{"compound": "layered hexagonal (held flat) AlN with Zn on 8.33% of the cation sites and Si on 8.33% of the cation sites", "system": "clamped to the wurtzite phase's (0001) plane at +2% biaxial strain, one quasi-random Al40Zn4Si4N48 cell", "method": "PBEsol", "remark": "not checked against measurements", "unit-cell parameter a [Å]": 3.171, "c-axis lattice constant [Å]": 4.355}
{"compound": "gaseous CHF2I", "system": "name: difluoroiodomethane", "method": "ωB97M-V//ωB97X-D3(BJ)", "remark": "not checked against measurements; spin-contaminated", "VDE of the anion (dissociated into weakly bound fragments) [eV]": 3.35}
{"compound": "a rearranged form of amorphous HfO2 with F, after replacing 2.5 O per nm² by 2 F each", "system": "1.20 nm² cell", "method": "r²SCAN+rVV10", "remark": "a rebuilt layer, which a real surface needn't reach; one patch of a glass that a learned potential made; the slab may be too thin", "number of broken back bonds per cell": 5}
{"compound": "unmodified α-Al2O3(0001) surface", "system": "ligand transfer O* + NbCl5 → O-NbCl4* + Cl*, which hands Cl to a top Al atom (originally bonded to 3 O), periodic surface cell, 1.37 nm² in area", "method": "r²SCAN+rVV10", "r(Cl-Al) at the TS, bond formed [Å]": 2.14, "r(Nb-O) at the TS, bond formed [Å]": 2.20, "Nb-Cl separation at the saddle point (bond broken in the reaction) [Å]": 3.04, "lower bound on the barrier's imaginary frequency along the reaction coordinate at the transition state [cm⁻¹]": 88}
{"compound": "SiO2 on Si3N4", "system": "O vacancy (charge 0; 0.4 Å into the amorphous Si3N4 from the interface; nearest its centre are Si at 1.3 Å, Si at 1.4 Å and O at 2.3 Å) in a stack", "method": "PBEsol on HSE06 geometries", "remark": "atoms' shifts narrowly missed their lab check; one small model of the interface", "defect-induced initial-state N 1s binding-energy shift for one atom 2.7 Å from the defect center (lower-valued of 2 site types at that distance) [eV]": 0.00, "initial-state ΔBE(N 1s) due to the defect (single atom, higher ΔBE of 2 site types 2.7 Å from defect center) [eV]": 0.13, "N 1s ΔBE due to the defect (initial state, single atom, r = 2.9 Å from the defect centre) [eV]": 0.04, "O 1s ΔBE due to the defect (initial state, single atom, r = 3.0 Å from the defect centre) [eV]": 0.07, "N 1s ΔBE due to the defect (initial state, single atom, r = 3.0 Å from the defect centre) [eV]": 0.06, "defect-induced initial-state Si 2p binding-energy shift for one atom 3.2 Å from the defect center (lower-valued of 2 site types at that distance) [eV]": -0.06}
{"compound": "HF* dissociation to F* and H* on the Si/Ti-terminated Ti5Si3(0001) surface", "method": "optB88-vdW//rev-vdW-DF2", "remark": "the same calculation in rev-vdW-DF2 missed its lab check; the program warned about an electronic state", "intrinsic activation energy of the surface step, from the adsorbed reactant [eV]": 0.02, "apparent activation barrier, referenced to the gas-phase reactant [eV]": -0.53}
{"compound": "alpha-quartz SiO2", "space_group": "P3221", "system": "F on O's site next to P on Si's site, charge +1, spin 1/2, about C1 symmetry, nucleus: O with 1 P at 1.55 Å and 1 Si at 1.68 Å, 1.55 Å from the atom with the most spin", "method": "DD-PBE0 on HSE06 geometries", "remark": "this charge is never the stable one", "isotropic part of the ¹⁷O hyperfine tensor [MHz]": -40.4, "¹⁷O dipolar hyperfine coupling T (A∥ = a_iso + 2T) [MHz]": -19.9, "e²qQ/h for ¹⁷O [MHz]": -6.86, "net unpaired spin inside the atomic Voronoi polyhedron [electrons]": 0.103}
{"compound": "the reaction SiBr2CH3* → CH3* + SiBr2* on Si-terminated TiSi(210) (axes b < c < a)", "method": "harmonic transition-state theory on rev-vdW-DF2", "remark": "this method missed its lab check on barriers", "200 °C forward rate constant, log10(k/s⁻¹)": -1.6, "300 °C forward rate constant, log10(k/s⁻¹)": 0.9, "400 °C forward rate constant, log10(k/s⁻¹)": 2.7, "log10 of the reverse rate constant in s⁻¹ at 300 °C, per site at unit coverages": 6.5}
{"compound": "single Si vacancy in the near-interface region of SiO2 on (111)-oriented Si", "system": "depth 0.9 Å in Si (interface 1), 1 O + 3 Si coordination", "method": "r²SCAN", "remark": "one site in one model; shallow levels aren't counted; probably a metastable form", "q at EF = E_CBM of Si [e]": -1}
{"compound": "Si(111) covered by 1 ML H (one per top Si atom)", "system": "etch step (*Si)2SiCl2 + Cl(g) → (*Si)SiCl3 + *Si• (Cl• breaking the Si-Si back bond; once the site has reacted with 1 HCl), periodic surface cell, 1.15 nm² in area", "method": "rev-vdW-DF2//r²SCAN+rVV10", "remark": "not checked against measurements; the path was followed in a higher electronic state; without the halogen atom's spin-orbit coupling", "reaction energy ΔEr from the isolated reactants to the product [eV]": -1.76}
{"compound": "an extra Cu atom in amorphous ZrO2", "system": "charge +2, Fermi level at mid-gap, mean over cells' lowest sites", "method": "DD-PBE0 on r²SCAN geometries", "remark": "not checked against measurements; a learned potential made the glass", "solution energy relative to an isolated Cu atom [eV]": -2.96}
{"compound": "gas-phase insertion pathway from SiBr4 + SiCl2 to SiBr3SiBrCl2", "method": "transition-state theory with Eckart tunneling on PBE0-D3(BJ)//ωB97X-D3(BJ)", "remark": "the same calculation in ωB97M-V missed its lab check on rates; may be far slower at low pressure", "log₁₀ of the rate coefficient in cm³ molecule⁻¹ s⁻¹ at 100 °C in the high-pressure limit": -17.8, "log₁₀ of the rate coefficient in cm³ molecule⁻¹ s⁻¹ at 200 °C in the high-pressure limit": -17.2, "log₁₀ of the rate coefficient in cm³ molecule⁻¹ s⁻¹ at 300 °C in the high-pressure limit": -16.8, "log₁₀ of the rate coefficient in cm³ molecule⁻¹ s⁻¹ at 400 °C in the high-pressure limit": -16.5}
{"compound": "Zn substituting for one Si atom in the outermost atomic layer of Si-terminated TaSi2(10-12)", "method": "r²SCAN+rVV10 on rescaled rev-vdW-DF2 geometries", "remark": "the same calculation in rev-vdW-DF2 missed its lab check on pure metals", "substitutional energy of Zn at the Si site (μ_Zn and μ_Si from the pure solids) [eV]": 1.27, "energy change on moving the impurity to this site from an equivalent site 4.2 Å below the surface [eV]": 0.24}
{"compound": "lone molybdenum adatom on monolayer MoS2", "system": "no chemical reaction with the support", "method": "PBEsol", "remark": "the same calculation in r2SCAN+rVV10 missed its lab check", "energy required to remove the adatom from the surface to vacuum as a free atom [eV]": 1.98}
{"compound": "Al2Cu", "space_group": "I4/mcm", "system": "Ar_i, p(Ar) = 1 bar, compound formation neglected", "method": "RPBE on rescaled r²SCAN geometries", "remark": "not checked against measurements; the small cell strains the interstitial, raising its energy", "log10 of the equilibrium concentration of dissolved Ar in atoms per host atom at 100 °C": -87.1, "log10 of the equilibrium concentration of dissolved Ar in atoms per host atom at 400 °C": -51.3, "log10 of the equilibrium concentration of dissolved Ar in atoms per host atom at 800 °C": -34.7}
{"compound": "isolated Li atom dissolved in a-SiOC (9% C, no H)", "system": "net charge +1, mean of the cells", "method": "r²SCAN", "remark": "not checked against measurements; the glass is a bond-switching model", "activation barrier for moving 10 Å from the ground-state site [eV]": 0.78}
{"compound": "Pd2Si", "space_group": "P-62m", "system": "no deviation from stoichiometry", "method": "r²SCAN + transition-state theory with r²SCAN vibrations", "remark": "this method missed its lab check on diffusion in compounds; the crystal distorts easily, so it may depend on the cell; a lower path may exist", "Ea(Df.u., ∥ c, 300 °C) for net transport of whole formula units, non-tracer [eV]": 1.70, "ΔV* of the net-transport diffusivity of whole formula units (not tracer), along c [atomic volumes]": 0.78}
{"compound": "Al3Ru4B2", "space_group": "P4/mmm", "system": "r2SCAN lattice parameters and atomic positions", "method": "LAK + Boltzmann transport with a constant relaxation time", "remark": "the same calculation in r2SCAN missed its lab check on Hall coefficients for a constant mean free path; the mean Hall coefficient's sign depends on the scattering that is assumed; so anisotropic that a polycrystal's value can lie far from the mean", "weak-field ordinary Hall coefficient at 295 K with the magnetic field along the a axis [×10⁻¹⁰ m³/C]": 2.14, "RH (ordinary, B → 0, B ∥ c, T = 295 K, negative if electron-like) [×10⁻¹⁰ m³/C]": -0.061, "direction-averaged ordinary low-field Hall coefficient RH at 295 K (negative for electrons) [×10⁻¹⁰ m³/C]": 1.41}
{"compound": "pristine NiAl (110) facet", "system": "surface Ni atom (bonded to 6 Al and 4 Ni, and to C of the adsorbate; 0.1 Å below the adsorbate-free surface's top heavy atom; one of 2 alike) beside intact adsorbed CH2, surface coverage 1.08 nm⁻²", "method": "PBEsol ΔSCF on r²SCAN+rVV10 geometries", "remark": "its lab check passed, but had no case like this", "Ni 2p3/2 core-level binding energy relative to EF (calibrated against one experimental peak) [eV]": 852.78, "Ni 2p3/2 core-level shift with respect to the substrate line [eV]": -0.09}
{"compound": "S impurity at the Σ7 (321)[-111] symmetric tilt grain boundary of face-centered cubic Cu", "system": "replacing copper 0.7 Å from the grain-boundary plane, one solute atom for every 0.96 nm²", "method": "r²SCAN", "remark": "this method missed its lab check", "dopant or impurity segregation energy, bulk Cu substitutional site as zero (negative if trapped) [eV]": -0.85}
{"compound": "gaseous SiH(NMe2)2", "system": "name: bis(dimethylamido)hydridosilicon", "method": "ωB97X-D3(BJ)", "Hirshfeld atomic charge of Si [e]": 0.26, "Hirshfeld charge on the terminal H atom bonded to the central Si [e]": -0.09, "lowest Hirshfeld charge on a single dimethylamido ligand [e]": -0.10, "maximum Hirshfeld group charge q(NMe2) of an individual dimethylamido ligand [e]": -0.07, "Si Hirshfeld spin population": 0.67, "Hirshfeld spin population ρ_spin of the single-atom H substituent on the central Si": 0.08}
{"compound": "reaction SiOCH(CH3)2* → CH3CH(CH3)O* + Si* on Si-terminated C54-TiSi2(111)", "method": "optB88-vdW//rev-vdW-DF2", "remark": "not checked against measurements; the surface itself rearranges", "energy change of the surface reaction, each species adsorbed on its own [eV]": -0.07}
{"compound": "free-standing 2H-WS2 monolayer with Ge at the W site", "method": "HSE06", "remark": "such sites, shapes and spins missed their lab check", "nearest-neighbour Ge–S distance in charge state +1 [Å]": 2.42, "Bader partial charge on the Ge atom, cell charge +1 [e]": 1.38, "nearest-neighbour Ge–S distance in charge state 0 [Å]": 2.38, "Bader partial charge on the Ge atom, cell charge 0 [e]": 1.37, "total spin moment, charge state -1 [μ_B]": 1, "nearest-neighbour Ge–S distance in charge state -1 [Å]": 2.36}
{"compound": "the aqueous cleavage of the Si-Si bond of Si(SiH3)3-SiH3 (a cluster model of silicon) by OH⁻", "system": "3 further explicit waters, etchant at 1 mol/L, direct path with no adduct", "method": "ωB97M-V/SMD//B3LYP-D4", "remark": "this method missed its lab check", "ΔE_elec of the reactant complex vs. separated reactants [kJ/mol]": -21.0, "electronic energy of the first transition state relative to the separated reactants (Si-O forms, Si-Si breaks and H transfer) [kJ/mol]": -0.7, "electronic energy of the intermediate (bond cleaved, new group on the center) relative to the separated reactants [kJ/mol]": -29.2, "relative electronic energy of TS2 (H transfer, separated reactants as zero) [kJ/mol]": 6.3, "electronic energy of the exit-channel complex relative to the separated-reactant asymptote [kJ/mol]": -100.5}